Calculated properties

Crystal  System  Functional  Remark  Result
otherwise bare GaN(11-20)  reaction H2(g) + CH3* → H* + CH4(g) (exchange with a surface group; the molecule's H atom bonds to the surface group's C atom, and the rest of the molecule stays on the surface) at a surface Ga atom, neighbouring N site occupied by H, cell area 1.14 nm²  transition-state theory on ωB97M-V//r2SCAN+rVV10  not checked against measurements  log10 of the gas-surface reaction rate in s⁻¹ per free site at a reactant gas pressure of 1 Torr and 700 °C -3.8; log10 of the gas-surface reaction rate in s⁻¹ per free site at a reactant gas pressure of 1 Torr and 900 °C -2.6; log10 of the gas-surface reaction rate in s⁻¹ per free site at a reactant gas pressure of 1 Torr and 1100 °C -1.7
fluorinated monoclinic ZrO2(-111), with 18.0 F per nm²  ligand transfer F* + BCl3 → Cl* + BFCl2, which hands Cl to a top Zr atom (originally bonded to 5 F and 3 O), 1.33 nm² cell  transition-state theory on RPBE//r2SCAN+rVV10  r2SCAN+rVV10 missed its lab check on barriers; a higher saddle may lie on the way; the starting site has a lower form; the surface is metastable, as it has a lower form; this method's largest rise lies between other states  log10 of the rate of passing over the activation barrier in s⁻¹ per available site, gas reactant at 1 Torr, 150 °C -16.7; log10 of the rate of passing over the activation barrier in s⁻¹ per available site, gas reactant at 1 Torr, 250 °C -13.3; log10 of the rate of passing over the activation barrier in s⁻¹ per available site, gas reactant at 1 Torr, 350 °C -10.9
α-cristobalite SiO2(101) with 4.9 single silanols per nm²  reaction Hf-O-H* + SiCl4 → Hf-O-SiCl3* + HCl (next cycle's ligand exchange; following O-H* + HfCl4 → O-HfCl3* + HCl and then O-HfCl3* + H2O → O-HfCl2(OH)* + HCl and then O-HfCl2(OH)* + H2O → O-HfCl(OH)2* + HCl and then O-HfCl(OH)2* + H2O → O-Hf(OH)3* + HCl; the grafted Hf is bonded to one O and one OH of the surface), 1.63 nm² cell  transition-state theory on RPBE//r2SCAN+rVV10  r2SCAN+rVV10 missed its lab check on barriers  log10 of the gas-surface reaction rate in s⁻¹ per free site at a reactant gas pressure of 1 Torr and 100 °C -10.1; log10 of the gas-surface reaction rate in s⁻¹ per free site at a reactant gas pressure of 1 Torr and 200 °C -7.8; log10 of the gas-surface reaction rate in s⁻¹ per free site at a reactant gas pressure of 1 Torr and 300 °C -6.3; log10 of the gas-surface reaction rate in s⁻¹ per free site at a reactant gas pressure of 1 Torr and 400 °C -5.2; log10[k(100 °C)/s⁻¹], starting from an intermediate 4.1; log10[k(200 °C)/s⁻¹], starting from an intermediate 5.9
clean Si(001)-2×1 with +1.5% in-plane biaxial strain  reaction SiH2Cl2(g) → SiHCl2* + H* (dissociative adsorption) at the two atoms of one dimer (bare Si and bare Si), surface supercell of 2.44 nm²  transition-state theory on r2SCAN+rVV10  this method missed its lab check on barriers  log10 of the gas-surface reaction rate in s⁻¹ per free site at a reactant gas pressure of 1 Torr and 400 °C 2.8; log10 of the gas-surface reaction rate in s⁻¹ per free site at a reactant gas pressure of 1 Torr and 600 °C 2.5; log10 of the gas-surface reaction rate in s⁻¹ per free site at a reactant gas pressure of 1 Torr and 800 °C 2.3; log10 of the gas-surface reaction rate in s⁻¹ per free site at a reactant gas pressure of 1 Torr and 1000 °C 2.3; log k (base 10, s⁻¹) referenced to the adsorbed state, T = 400 °C 11.2; log k (base 10, s⁻¹) referenced to the adsorbed state, T = 600 °C 11.4
β-phase Si3N4 (10-10) surface functionalized with NH2 at 4.5 groups/nm² and NH at 4.5 groups/nm²  etch step (*N)3Si(NH2) + H2O(g) → (*N)3Si(OH) + NH3(g) (H2O replacing NH2), in-plane cell area of 1.32 nm²  transition-state theory on HSE06-D3(BJ)//r2SCAN+rVV10 with a ωB97M-V cluster correction  r2SCAN+rVV10 missed its lab check on barriers  log₁₀[r(1 Torr, 25 °C)/s⁻¹] for reaction from the gas phase (r per free site) -11.9; log₁₀[r(1 Torr, 250 °C)/s⁻¹] for reaction from the gas phase (r per free site) -6.0; log₁₀[r(1 Torr, 600 °C)/s⁻¹] for reaction from the gas phase (r per free site) -2.8; decadic logarithm of the barrier-crossing rate constant in s⁻¹ from the adsorbed state at 25 °C -10.3; decadic logarithm of the barrier-crossing rate constant in s⁻¹ from the adsorbed state at 250 °C -0.8; decadic logarithm of the barrier-crossing rate constant in s⁻¹ from the adsorbed state at 600 °C 4.1
dimerized Si0.5Ge0.5(100) with OH at the Si end and H at the Ge end of each dimer, on alternating sides of the row  etch step (*Ge)(*GeH)(*Si)Si(OH) + HF(g) → (*Ge)(*GeH)(*Si)SiF + H2O(g) (HF replacing OH), Si site with initial bond lengths Si–O 1.66 Å, Si–Si 2.36 Å, Si–Ge 2.40 and 2.47 Å, cleavage of the 1.66 Å bond, 1.22 nm² surface cell  transition-state theory on r2SCAN+rVV10  this method missed its lab check on barriers; one random arrangement of the alloy  log₁₀[r(1 Torr, 250 °C)/s⁻¹] for reaction from the gas phase (r per free site) -2.0; log₁₀[r(1 Torr, 600 °C)/s⁻¹] for reaction from the gas phase (r per free site) -0.3; decadic logarithm of the barrier-crossing rate constant in s⁻¹ from the adsorbed state at 25 °C -6.3; decadic logarithm of the barrier-crossing rate constant in s⁻¹ from the adsorbed state at 250 °C 1.7; decadic logarithm of the barrier-crossing rate constant in s⁻¹ from the adsorbed state at 600 °C 5.9
clean Ge(001)-2×1  reaction SiH4(g) → SiH3* + H* (dissociative adsorption) at neighbouring atoms of two dimers in one row (bare Ge and bare Ge), 2.56 nm² cell  transition-state theory on rev-vdW-DF2//r2SCAN+rVV10  r2SCAN+rVV10 missed its lab check on barriers; a lower path may exist  log10 of the gas-surface reaction rate in s⁻¹ per free site at a reactant gas pressure of 1 Torr and 300 °C -0.2; log10 of the gas-surface reaction rate in s⁻¹ per free site at a reactant gas pressure of 1 Torr and 400 °C 0.3; log10 of the gas-surface reaction rate in s⁻¹ per free site at a reactant gas pressure of 1 Torr and 500 °C 0.6; log k (base 10, s⁻¹) referenced to the adsorbed state, T = 300 °C 7.0; log k (base 10, s⁻¹) referenced to the adsorbed state, T = 400 °C 7.7; log k (base 10, s⁻¹) referenced to the adsorbed state, T = 500 °C 8.3
H-covered 4H-SiC(000-1) surface with steps one bilayer high  reaction Al(CH3)3(g) + H* → Al(CH3)2* + CH4(g) (exchange with a surface group; the two bonds swap partners) at a surface Si atom at a step's edge, surface supercell of 2.62 nm²  transition-state theory on ωB97M-V//r2SCAN+rVV10  not checked against measurements  log10 of the gas-surface reaction rate in s⁻¹ per free site at a reactant gas pressure of 1 Torr and 1100 °C -4.9; log10 of the gas-surface reaction rate in s⁻¹ per free site at a reactant gas pressure of 1 Torr and 1350 °C -4.0; log10 of the gas-surface reaction rate in s⁻¹ per free site at a reactant gas pressure of 1 Torr and 1600 °C -3.3; log k (base 10, s⁻¹) referenced to the adsorbed state, T = 1100 °C 4.5; log k (base 10, s⁻¹) referenced to the adsorbed state, T = 1350 °C 5.7; log k (base 10, s⁻¹) referenced to the adsorbed state, T = 1600 °C 6.5